{"formula": "HfZrSe2Te2", "case": "sheet", "xc": "HSEsol", "remark": "doubtful: the step to a band edge, which was taken from another method's bands, may not hold here", "calculated E_gap [eV]": 0.23}
{"formula": "rhombohedral Pd3Cu3Al2", "sg": "R-3m", "case": "at 4 GPa", "xc": "PBEsol", "calculated E_gap [eV]": 0.00}
{"formula": "tetragonal NaBiF2Br2", "sg": "P4mm", "case": "+2% biaxial strain in (001), no Poisson relaxation", "xc": "HSE06", "calculated E_gap [eV]": 2.54}
{"formula": "Ag3SI", "sg": "R3", "xc": "HSE06@PBE", "calculated E_gap [eV]": 1.32, "experimental value": "Ag3SI (β, Pm-3m): optical gap = 1.11 eV (298 K, annealed, photoacoustic spectroscopy)"}
{"formula": "SnZrNb2S8", "sg": "P3m1", "case": "+1.6% biaxial strain in the (0001) plane", "xc": "GFN1-xTB (tight binding)", "remark": "doubtful: it relaxed to a cell whose proportions differ from the given one's by over 8%", "calculated E_gap [eV]": 0.00}
{"formula": "Bi3SbTe6", "case": "sheet, +1% uniaxial strain along the shortest lattice vector", "xc": "HSE06@PBE", "calculated E_gap [eV]": 1.21}
{"formula": "tetragonal RhCd2", "sg": "P4/mmm", "case": "+1.6% biaxial strain in (001), no Poisson relaxation", "xc": "r2SCAN", "calculated E_gap [eV]": 0.00}
{"formula": "monoclinic AlGa3N4", "sg": "Cm", "case": "shear strain of +1.5% between the [001] and [010] directions", "xc": "PBE0@PBE", "calculated E_gap [eV]": 4.55, "experimental value": "Al0.25Ga0.75N (alloy): optical gap = 4.2 eV (film, nanostructure, 10 K, approximate absorption edge, waveguide layer in GaN quantum dot heterostructure, photoluminescence excitation)"}